Formula  System  Theory  Remark  Etch product desorption energy [eV]
(01-12) surface of α-AlF3 at its pentacoordinate site  reaction Al(NMe2)3* → Al vacancy + Al(NMe2)3(g) at a top Al atom (originally bonded to 5 F), 1.92 nm² surface cell  HSE06-D3(BJ)//r2SCAN+rVV10  not checked against measurements; a state may be metastable  4.13
clean m-HfO2(-111)  reaction Hf(SCH3)4* + 4 H* (on O) → Hf vacancy holding 4 H + Hf(SCH3)4(g) at a top Hf atom (originally bonded to 6 O), 1.31 nm² surface cell  RPBE//r2SCAN+rVV10  not checked against measurements; a state may be metastable; the last uptake includes an O atom's return to its site  1.88
clean amorphous Al2O3 surface  reaction Al(OCH3)3* + 3 H* (on O) → Al vacancy holding 3 H + Al(OCH3)3(g) at a top Al atom (originally bonded to 3 O), 1.11 nm² surface cell  ωB97M-V//r2SCAN+rVV10  not checked against measurements; one patch of a glass that a learned potential made  4.31